| formula | symmetry | theory | result |
|---|---|---|---|
| Zr2RhIn intermetallic | P4/mmm, no. 123 | r2SCAN | CIELAB lightness 76; CIE 1976 a* coordinate 2; colour coordinate b* 0.00; C* 2 |
| cobalt rhodium sulfide (Co5RhS8) | F-43m, no. 216 | r2SCAN | magnetization 0.001 T |
| yttrium hafnium sulfide (Y2HfS5) | Cmcm, no. 63 | r²SCAN+rVV10 | effective mass of electrons along the crystallographic a axis 0.46 mₑ; b-axis electron effective mass 0.85 mₑ; electron effective mass me* along the c direction 0.86 mₑ |
| Ta7Mo intermetallic | Cmmm, no. 65 | r2SCAN | cell volume per atom 17.7 Å³ per atom |
| La2MnTiO6 | P21/c | r²SCAN+U | shear modulus 72.0 GPa; E-modulus 188 GPa; Poisson's ratio 0.30; density 6.19 g/cm3; incompressibility K 158 GPa; universal anisotropy index A^U 0.16 |
| MgSb4Se7 | P-3m1, no. 164 | r²SCAN+rVV10 | cell volume per atom 26.2 Å³ per atom |
| GaTeSe2 | P1, no. 1 | r²SCAN+rVV10 | cell volume per atom 28.6 Å³ per atom |
| zirconium aluminum tin antimonide (Zr10AlSnSb4) | I422, no. 97 | r2SCAN | mean imaginary dielectric constant ε₂ due to interband transitions at wavelengths of 800 to 2500 nm 35 |